Calculated properties

formula  symmetry  method  remark  mixing enthalpy with respect to Pm WSeTe and Pm WSTe [meV atom⁻¹]
W4Se3STe4  Cm  SCAN  doubtful: it includes the strain energy of another functional's geometry  1.888